MgTiZn (P4/nmm) was studied in LDA, where its density of states within about 0.2 eV of the Fermi level equals 0.710 states/eV per atom.
Within HSE, Hf2ZrTiO8 (Pm) (+3% uniaxial strain along [001]) is found to have a calculated band gap of 5.11 eV.
pyrite titanium dioxide was studied in MS2, where its hole mass (harmonic mean over directions) equals 0.804 m_e and its median energy of the optical transitions equals 4.495 eV. In the lab, TiO2 (anatase, I41/amd) shows a hole mass of 0.8 m_e.
CaScPb6 (P4/mmm) (on the lattice of CaScIn6) was studied in r²SCAN, where its density of states within about 0.2 eV of the Fermi level equals 0.458 states/eV per atom.
Within GGA-PBEsol, CuZn7 (R-3m) is found to have a volume of 13.6 Å³/atom.
sodium hydrogen selenide (NaHSe) (P21/m) was studied in PBE0, where its bulk modulus equals 18 GPa.
Within PBEsol+DMFT, SrPd2SnP (I4mm) (+2.4% biaxial strain in the (001) plane) is found to have a calculated band gap of 0.00 eV.
Mg2Y3 (P4/mmm) (at 6 GPa) was studied in r2SCAN+rVV10, where its density of states within about 0.2 eV of the Fermi level equals 1.172 states/eV per atom.
Within GGA-PBEsol, BaCaTi2O6 (Cm) (remark: doubtful: it relaxed to a cell whose proportions differ from the given one's by over 8%) is found to have an energy of formation of -3.18 eV/atom.
Within HSE, CdGa4As4Se (Cm) (on the lattice of CdGa4P4Se) is found to have a calculated band gap of 1.82 eV.
CuAgCdPbSe2Te2 (P1) was studied in PET-MAD-S 1.6 (machine-learned potential), where its volume equals 29.9 Å³/atom.
NaLiZnTe2 (I-4m2) was studied in LDA (remark: without LO-TO splitting), where its top optical phonon equals 376 cm-1.
Within GGA-PBEsol, MgScTa (I4mm) is found to have a volume of 20.3 Å³/atom.
Within GGA-PBEsol, Co3CuNi4 (Cm) is found to have a volume of 10.5 Å³/atom.
MgZn6Se5Te2 (R3m) (-0.8% biaxial strain in the (0001) plane) was studied in r²SCAN, where its calculated band gap equals 0.75 eV.
Cs4K2SbP (P-6m2) (+1% uniaxial strain along [0001]) was studied in r²SCAN (remark: doubtful), where its hole mass (harmonic mean over directions) equals 1.583 m_e.
Ni6InGaN (P4/nmm) was studied in r²SCAN, where its density of states within about 0.4 eV of the Fermi level equals 0.587 states/eV per atom and its energy relative to the F-43m order equals -18.43 meV/atom.
Within HSE, SiN2 (Pa-3) (-2.4% biaxial strain in the (001) plane) is found to have a calculated band gap of 7.10 eV.
Within PBEsol+DMFT, L10 CoPt (+3% biaxial strain in the (001) plane) is found to have a largest lasting moment of a d shell in the paramagnet of 1.414 μB, a largest instantaneous moment of a d shell of 1.849 μB and a mass enhancement of the quasiparticles of 3.330.
Within PBEsol+D3(BJ), SrCdS2O8 (R-3) is found to have a mean electron mass of 0.59 m_e.
CoPdAu2In (P3m1) was studied in PET-OMat-S (machine-learned potential), where its volume equals 18.6 Å³/atom.
Within r²SCAN, LiBi4Sb3O14 (C2/c) is found to have a mean electron mass of 0.61 m_e.
C4H12CuN2O4 (P21/c) (at 2 GPa) was studied in PBEsol+D3(BJ), where its hole mass (harmonic mean over directions) equals 4.844 m_e and its largest spin moment on one atom equals 0.556 μB.
Within HSE06+D3(BJ), IrSnTe4 (P2/m) is found to have an energy of formation of -0.34 eV/atom.